{"formula": "InFe3O6", "sg": "R3", "case": "-2% biaxial strain in the (0001) plane", "xc": "PBEsol", "out-of-plane strain normal to (0001) [%]": 2.088}
{"formula": "trigonal HfZrS3Se", "sg": "P3m1", "case": "(0001)-plane biaxial strain: +2.4%", "xc": "PBE+D3(BJ)", "out-of-plane strain normal to (0001) [%]": -1.038}
{"formula": "trigonal ordered GaSe0.75S0.25", "sg": "P3m1", "case": "(0001)-plane biaxial strain: -3.6%", "xc": "PBE+D3(BJ)", "out-of-plane strain normal to (0001) [%]": 2.105}
{"formula": "rhombohedral Mn2ZrTiO6", "sg": "R3", "case": "(0001)-plane biaxial strain: -0.75%", "xc": "LDA", "out-of-plane strain normal to (0001) [%]": 0.788}
{"formula": "trigonal InGaAsSb", "sg": "P3m1", "case": "(0001)-plane biaxial strain: +0.5%", "xc": "PBE", "out-of-plane strain normal to (0001) [%]": -0.229}
{"formula": "rhombohedral Hf5C2N3", "sg": "R-3m", "case": "(0001)-plane biaxial strain: +1.2%", "xc": "PBE", "out-of-plane strain normal to (0001) [%]": -0.700}
{"formula": "rhombohedral ZnIn2SiO6", "sg": "R-3", "case": "(0001)-plane biaxial strain: +1%", "xc": "PBE", "out-of-plane strain normal to (0001) [%]": -0.487}
{"formula": "trigonal CaBe2CS", "sg": "P3m1", "case": "(0001)-plane biaxial strain: +1.2%", "xc": "PBE", "out-of-plane strain normal to (0001) [%]": -0.480}
{"formula": "rhombohedral NdLa", "sg": "R-3m", "case": "(0001)-plane biaxial strain: +1.5%", "xc": "PBE", "out-of-plane strain normal to (0001) [%]": -1.073}
{"formula": "rhombohedral ordered GaAs0.6Sb0.4", "sg": "R3m", "case": "(0001)-plane biaxial strain: +1%", "xc": "PBE", "out-of-plane strain normal to (0001) [%]": -0.473}
{"formula": "trigonal VSnSe4", "sg": "P-3m1", "case": "(0001)-plane biaxial strain: +2.25%", "xc": "PBE+D3(BJ)", "out-of-plane strain normal to (0001) [%]": -2.391}
{"formula": "hexagonal TiCoGe", "sg": "P-62m", "case": "(0001)-plane biaxial strain: -0.75%", "xc": "PBE", "out-of-plane strain normal to (0001) [%]": 0.815}
{"formula": "trigonal BeZnSeTe", "sg": "P3m1", "case": "(0001)-plane biaxial strain: +0.75%", "xc": "PBE", "out-of-plane strain normal to (0001) [%]": -0.305}
{"formula": "hexagonal Ru5Pt3", "sg": "P-6m2", "case": "(0001)-plane biaxial strain: +1.6%", "xc": "r2SCAN", "out-of-plane strain normal to (0001) [%]": -1.294}
{"formula": "rhombohedral Ta5V2C6Si", "sg": "R3m", "case": "(0001)-plane biaxial strain: +3%", "xc": "r2SCAN", "out-of-plane strain normal to (0001) [%]": -2.384}
{"formula": "hexagonal AuCuSn2", "sg": "P-6m2", "case": "(0001)-plane biaxial strain: -0.8%", "xc": "PBE", "out-of-plane strain normal to (0001) [%]": 0.618}
{"formula": "rhombohedral ordered Sn0.4Ge0.6", "sg": "R-3m", "case": "(0001)-plane biaxial strain: +1.6%", "xc": "PBE", "out-of-plane strain normal to (0001) [%]": -0.676}
{"formula": "TaSnS2Se2", "sg": "P3m1", "case": "-1.6% biaxial strain in the (0001) plane", "xc": "PBE+D3(BJ)", "out-of-plane strain normal to (0001) [%]": 0.898}
{"formula": "trigonal B2AsSb", "sg": "P3m1", "case": "(0001)-plane biaxial strain: -2.4%", "xc": "PBE", "out-of-plane strain normal to (0001) [%]": 0.422}
{"formula": "rhombohedral LiAgNb2O6", "sg": "R3", "case": "(0001)-plane biaxial strain: +2.4%", "xc": "PBE", "out-of-plane strain normal to (0001) [%]": -2.144}
{"formula": "WMoS2Se2", "sg": "P3m1", "case": "+3% biaxial strain in the (0001) plane", "xc": "PBE+D3(BJ)", "out-of-plane strain normal to (0001) [%]": -1.054}
{"formula": "rhombohedral Zr4CN3", "sg": "R-3m", "case": "(0001)-plane biaxial strain: -2.4%", "xc": "PBEsol", "out-of-plane strain normal to (0001) [%]": 1.805}
{"formula": "rhombohedral MgScGaO4", "sg": "R3m", "case": "(0001)-plane biaxial strain: -1.5%", "xc": "r2SCAN", "out-of-plane strain normal to (0001) [%]": 1.503}
{"formula": "rhombohedral Hf2PtNiSn2", "sg": "R3m", "case": "(0001)-plane biaxial strain: -1.5%", "xc": "PBEsol", "out-of-plane strain normal to (0001) [%]": 1.173}